Calculated properties

Within r²SCAN+rVV10, ZrU2Cs2Se6 [C2/m, No. 12] is found to have a net spin moment of 0.55 Bohr magnetons per atom.
FeRhAl2 [P4/mmm] was studied in r²SCAN, where its Fe 3d contribution to N(EF) in states per eV per Fe atom equals 0.33, its Rh 4d contribution to N(EF) in states per eV per Rh atom equals 0.17 and its Al 3p contribution to N(EF) in states per eV per Al atom equals 0.075.
TiBa2S4 [P21/c, No. 14] was studied in r²SCAN+rVV10, where its elastic tensor component C44 equals 21.5 GPa, its elastic tensor component C55 equals 12.5 GPa, its elastic tensor component C66 equals 22.3 GPa, its elastic tensor component C15 equals -9.1 GPa, its elastic tensor component C25 equals 1.7 GPa and its elastic tensor component C35 equals 0.9 GPa.
GaCu4Mn [Cmmm, No. 65] was studied in r²SCAN, where its average volume of manganese atoms by Bader partitioning equals 11.2 Å3, its average volume of copper atoms by Bader partitioning equals 12.5 Å3 and its average volume of gallium atoms by Bader partitioning equals 13.2 Å3.
Within r²SCAN, AlRu2Y6 [Immm, No. 71] is found to have a real part of the dielectric function at 633 nm of -1.3 and a dielectric loss factor ε″ at 633 nm wavelength of 21.
InSrTl2Cl5 [Cmc21, No. 36] was studied in r²SCAN+rVV10, where its absolute value of eQV_zz/h at the indium nucleus equals 91.7 MHz and its highest-frequency In NQR line equals 14.5 MHz.
Within r²SCAN, PrPS [Pnma, No. 62] is found to have a shear modulus of elasticity of 47.4 GPa, an elastic modulus (E) of 118 GPa, a Poisson's ratio of 0.25, a theoretical density of 4.99 g/cm3, a bulk modulus −V(∂P/∂V) of 77.7 GPa and an elastic anisotropy index Aᵁ of 0.37.
Within r²SCAN+rVV10, PdHfSe2 [P21/c] is found to have an electron effective mass along c of 0.59 m0, an electron mass parallel to the b-axis of 1.1 m0 and an electron effective mass perpendicular to the bc plane of 25 m0.